DFT results

FeMn (P4/mmm)
functional: GGA-PBE
remark: doubtful
atomic volume: 10 A^3/atom

TaMoN2 (P3m1), (11-20) surface, 7.7 Å film
functional: GGA-PBEsol
work function Φ: 4.0 eV

In₃P₂As (Imm2), (100) slab, 8.3 Å thick film
functional: LDA
surface formation energy: 0.7 J m-2

hexagonal close-packed Ag, (0001) slab, 9.5 Å thick film
functional: GGA-PBEsol
work function Φ: 4.6 eV
experimental value: Ag (Fm-3m): work function 4.46 eV (average value)

AgO (P42/mmc), neutral C interstitial, 32-atom cell, O-rich
functional: GGA-PBE
remark: doubtful
ΔE_f: 0.1 eV

Al₃As₂Sb (Imm2)
functional: PET-OMAD-S (machine-learned potential)
lowest q = 0 optical phonon frequency ν_opt (minus sign if imaginary): 73.89 cm-1

Zn₂LiAu (Fm3̄m)
functional: GGA-PBE
D(E) averaged from about 0.4 eV below to about 0.4 eV above E_F: 0.270 states/eV per atom

Al3Co, (111) film, about 11 Å thick
functional: GGA-PBE
D(E) averaged from about 0.2 eV below to about 0.2 eV above E_F: 0.470 states/eV per atom

Ta₃Br₈ (P3̄m1)
functional: PBE+D3(BJ)
ΔH_f: -1.1 eV/atom

Nb2C (P-3m1), N substituting for C, under -1% of biaxial strain in the (0001) plane, 25% N
functional: GGA-PBEsol
D(E) averaged from about 0.4 eV below to about 0.4 eV above E_F: 0.444 states/eV per atom

Sr₂KAsI₂ (P6̄m2), (112̄0) slab, 9.0 Å thick film
functional: HSE06@PBE
conduction band minimum below the vacuum level: 2.2 eV

In2GaAlO6 (R3)
functional: r²SCAN+rVV10
harmonic average of the effective mass of holes over crystal directions: 1.677 m_e
alloy formation enthalpy from the R3 parent compounds In₃AlO₆ and Ga₃AlO₆: 5.516 meV atom⁻¹

ZnSiAsSb (R3m), neutral As vacancy, 28-atom cell, from the pure elements
functional: optB88-vdW
remark: doubtful: it includes the strain energy of another functional's geometry
ΔE_f: 1.8 eV

Zn₂CaSb₂, (101̄1)-cut slab, ~14 Å thick, outermost Zn replaced by Mg
functional: r²SCAN
ionisation energy: 3.6 eV

WMoSi4 (C2/m), neutral Si-on-W antisite, 36-atom cell
functional: GGA-PBEsol
average outward displacement of the defect's nearest neighbors: 0.028 Å
displacement d_max of the most displaced host atom: 0.046 Å

Ga₂AlIn₃P₃As₃ (P31m), (101̄0) slab, 6.2 Å thick film
functional: GGA-PBE
theoretical minimum direct band gap: 1.228 eV

Al₃GaO₆ (R3̄), (112̄0) slab, 4.8 Å thick film
functional: GGA-PBE
conduction band minimum below the vacuum level: 3.9 eV

zinc-blende CdSe, neutral point defect Se_Cd, 32-atom host supercell
functional: LDA
theoretical largest gap near E_F: 0.402 eV
theoretical energy of the lowest unoccupied state relative to the highest occupied state: 0.402 eV
experimental value: undoped CdSe (sphalerite, F-43m): band gap 1.7 eV (300 K, direct)

SnGeSeTe (R3m), neutral point defect Cuᵢ, 28-atom host supercell
functional: LAK
theoretical largest gap near E_F: 0.302 eV
theoretical energy of the lowest unoccupied state relative to the highest occupied state: 0.000 eV

Ga₂NAs (R3m), neutral point defect Cuᵢ, 28-atom simulation cell, with respect to the elemental phases
functional: r²SCAN
remark: doubtful: it includes the strain energy of another functional's geometry
ΔE_f: 1.0 eV

HfSTe (P6̄m2)
functional: PBE+D3(BJ)
cell length a: 3.612 Å
unit-cell edge length c: 13.00 Å

Sn₂Ge₃Si₃ (P1), neutral point defect Ge_Si (next to 3 Ge and 1 Sn), 32-atom simulation cell, with respect to the elemental phases
functional: GGA-PBE
remark: doubtful: it includes the strain energy of another functional's geometry
ΔE_f: -0.1 eV

Tl4InNbS6 (Cm), P substituting for S (site 1 of 6), 16.7% P
functional: rev-vdW-DF2
theoretical largest gap near E_F: 0.346 eV
theoretical energy of the lowest unoccupied state relative to the highest occupied state: 0.000 eV

B2 ScAg (Pm-3m), Zr substituting for Sc, 1 in 16
functional: r²SCAN
substitution energy E_sub: 0.8 eV